DFT results

Formula  Space group  Theory  Result
AgCuAl<sub>2</sub>Se<sub>4</sub>  No. 121  r²SCAN with spin–orbit coupling  VB spin splitting 0.00 meV; energy separation of the spin-split conduction bands 0.00 meV; conduction-band spin-splitting coefficient α 0.09 eV Å
YAgSn2Se4  P2/m  r²SCAN with spin–orbit coupling  VB spin splitting 0.00 meV; valence-band spin-splitting coefficient α 0.00 eV Å; energy separation of the spin-split conduction bands 0.00 meV; conduction-band spin-splitting coefficient α 0.00 eV Å
CsSbF6  R-3  r²SCAN with spin–orbit coupling  VB spin splitting 0.00 meV; valence-band spin-splitting coefficient α 0.00 eV Å; energy separation of the spin-split conduction bands 0.00 meV; conduction-band spin-splitting coefficient α 0.00 eV Å
Fr2RbAsF6  Fm-3m  r²SCAN with spin–orbit coupling  VB spin splitting 0.00 meV; valence-band spin-splitting coefficient α 0.00 eV Å; energy separation of the spin-split conduction bands 0.00 meV; conduction-band spin-splitting coefficient α 0.00 eV Å
NaGaSn<sub>2</sub>F<sub>8</sub>  No. 2  r²SCAN with spin–orbit coupling  VB spin splitting 0.00 meV; valence-band spin-splitting coefficient α 0.00 eV Å; energy separation of the spin-split conduction bands 0.00 meV; conduction-band spin-splitting coefficient α 0.00 eV Å
Rb<sub>5</sub>O<sub>2</sub>Br  No. 63  r²SCAN with spin–orbit coupling  VB spin splitting 0.00 meV; valence-band spin-splitting coefficient α 0.00 eV Å; energy separation of the spin-split conduction bands 0.00 meV; conduction-band spin-splitting coefficient α 0.00 eV Å
Rb2BrClF8  Immm  r²SCAN with spin–orbit coupling  VB spin splitting 0.00 meV; valence-band spin-splitting coefficient α 0.00 eV Å; energy separation of the spin-split conduction bands 0.00 meV; conduction-band spin-splitting coefficient α 0.00 eV Å
Ca2VN3  Cmce  r²SCAN with spin–orbit coupling  VB spin splitting 0.00 meV; valence-band spin-splitting coefficient α 0.00 eV Å; energy separation of the spin-split conduction bands 0.00 meV; conduction-band spin-splitting coefficient α 0.00 eV Å
Rb4SnO3  Cc  r²SCAN with spin–orbit coupling  VB spin splitting 0.00 meV; energy separation of the spin-split conduction bands 0.00 meV
KAs<sub>4</sub>O<sub>6</sub>Br  No. 191  r²SCAN with spin–orbit coupling  VB spin splitting 0.00 meV; valence-band spin-splitting coefficient α 0.00 eV Å; energy separation of the spin-split conduction bands 0.00 meV; conduction-band spin-splitting coefficient α 0.00 eV Å
C8H5FeNO2  P212121  r²SCAN with spin–orbit coupling  VB spin splitting 6 meV; energy separation of the spin-split conduction bands 0.00 meV
Hg(NH2)Cl  Pmma  r²SCAN with spin–orbit coupling  VB spin splitting 0.00 meV; valence-band spin-splitting coefficient α 0.00 eV Å; energy separation of the spin-split conduction bands 0.00 meV; conduction-band spin-splitting coefficient α 0.00 eV Å
C15H17FN2O5  P21  r²SCAN with spin–orbit coupling  VB spin splitting 0.00 meV; energy separation of the spin-split conduction bands 0.00 meV
Rb<sub>3</sub>PbSn<sub>2</sub>Cl<sub>9</sub>  No. 164  r²SCAN with spin–orbit coupling  VB spin splitting 0.00 meV; valence-band spin-splitting coefficient α 0.00 eV Å; conduction-band split-off energy 0.98 eV; energy separation of the spin-split conduction bands 0.00 meV; conduction-band spin-splitting coefficient α 0.00 eV Å
Cs2Au2P2S6  C2/m  r²SCAN with spin–orbit coupling  VB spin splitting 0.00 meV; valence-band spin-splitting coefficient α 0.00 eV Å; energy separation of the spin-split conduction bands 0.00 meV; conduction-band spin-splitting coefficient α 0.00 eV Å
CdSiTeO<sub>6</sub>  No. 163  r²SCAN with spin–orbit coupling  VB spin splitting 0.00 meV; valence-band spin-splitting coefficient α 0.00 eV Å; energy separation of the spin-split conduction bands 0.00 meV; conduction-band spin-splitting coefficient α 0.00 eV Å
CuAlSeS  No. 24  r²SCAN with spin–orbit coupling  VB spin splitting 2 meV; valence-band spin-splitting coefficient α 0.07 eV Å; energy separation of the spin-split conduction bands 0.00 meV
C<sub>22</sub>H<sub>18</sub>O<sub>8</sub>Zn  No. 5  r²SCAN with spin–orbit coupling  VB spin splitting 0.00 meV; energy separation of the spin-split conduction bands 0.00 meV
TlLaP<sub>2</sub>S<sub>6</sub>  No. 14  r²SCAN with spin–orbit coupling  VB spin splitting 0.00 meV; valence-band spin-splitting coefficient α 0.00 eV Å; energy separation of the spin-split conduction bands 0.00 meV; conduction-band spin-splitting coefficient α 0.00 eV Å
TlSrSeBr  No. 160  r²SCAN with spin–orbit coupling  VB spin splitting 27 meV; valence-band spin-splitting coefficient α 0.32 eV Å; energy separation of the spin-split conduction bands 0.00 meV; conduction-band spin-splitting coefficient α 0.17 eV Å
SrTh(CN<sub>2</sub>)<sub>3</sub>  No. 146  r²SCAN with spin–orbit coupling  VB spin splitting 17 meV; energy separation of the spin-split conduction bands 0.00 meV; conduction-band spin-splitting coefficient α 0.06 eV Å
silicon ditelluride (SiTe<sub>2</sub>)  No. 14  r²SCAN with spin–orbit coupling  VB spin splitting 0.00 meV; valence-band spin-splitting coefficient α 0.00 eV Å; energy separation of the spin-split conduction bands 0.00 meV; conduction-band spin-splitting coefficient α 0.00 eV Å
Sn<sub>2</sub>SiS<sub>4</sub>  No. 14  r²SCAN with spin–orbit coupling  VB spin splitting 0.00 meV; valence-band spin-splitting coefficient α 0.00 eV Å; energy separation of the spin-split conduction bands 0.00 meV; conduction-band spin-splitting coefficient α 0.00 eV Å
Mg<sub>2</sub>RhH<sub>5</sub>  No. 129  r²SCAN with spin–orbit coupling  VB spin splitting 0.00 meV; valence-band spin-splitting coefficient α 0.00 eV Å; energy separation of the spin-split conduction bands 0.00 meV; conduction-band spin-splitting coefficient α 0.00 eV Å
CsKAsP<sub>2</sub>  No. 69  r²SCAN with spin–orbit coupling  VB spin splitting 0.00 meV; valence-band spin-splitting coefficient α 0.00 eV Å; energy separation of the spin-split conduction bands 0.00 meV; conduction-band spin-splitting coefficient α 0.00 eV Å
RbLuPo<sub>2</sub>  No. 166  r²SCAN with spin–orbit coupling  VB spin splitting 0.00 meV; valence-band spin-splitting coefficient α 0.00 eV Å; energy separation of the spin-split conduction bands 0.00 meV; conduction-band spin-splitting coefficient α 0.00 eV Å
CsKCa<sub>2</sub>As<sub>2</sub>  No. 99  r²SCAN with spin–orbit coupling  VB spin splitting 6 meV; valence-band spin-splitting coefficient α 0.11 eV Å; energy separation of the spin-split conduction bands 0.00 meV
Zr<sub>2</sub>TiO<sub>6</sub>  No. 136  r²SCAN with spin–orbit coupling  VB spin splitting 0.00 meV; valence-band spin-splitting coefficient α 0.00 eV Å; energy separation of the spin-split conduction bands 0.00 meV; conduction-band spin-splitting coefficient α 0.00 eV Å
Cs<sub>2</sub>TaSBr<sub>5</sub>  No. 107  r²SCAN with spin–orbit coupling  VB spin splitting 0.00 meV; energy separation of the spin-split conduction bands 0.00 meV
RbNa<sub>3</sub>(NO<sub>3</sub>)<sub>4</sub>  No. 155  r²SCAN with spin–orbit coupling  VB spin splitting 0.00 meV; energy separation of the spin-split conduction bands 0.00 meV
Na<sub>2</sub>CaZrSi<sub>2</sub>O<sub>7</sub>F<sub>2</sub>  No. 14  r²SCAN with spin–orbit coupling  VB spin splitting 0.00 meV; valence-band spin-splitting coefficient α 0.00 eV Å; energy separation of the spin-split conduction bands 0.00 meV; conduction-band spin-splitting coefficient α 0.00 eV Å
CsSr2BiO5  Immm  r²SCAN with spin–orbit coupling  VB spin splitting 0.00 meV; valence-band spin-splitting coefficient α 0.00 eV Å; energy separation of the spin-split conduction bands 0.00 meV; conduction-band spin-splitting coefficient α 0.00 eV Å